* Al11 Pd8 (P3m1): DFT (r2SCAN) mean atomic volume 16.6 Å^3/atom
* CaCu2 (Imma): DFT (r2SCAN) mean atomic volume 18.2 Å^3/atom
* Br1 Ge7 Sc6 (Cmcm): r2SCAN+rVV10 mean atomic volume 19.2 Å^3/atom
* Bi9AuNb4W4O36 (Pm): DFT (r2SCAN) mean atomic volume 13.6 Å^3/atom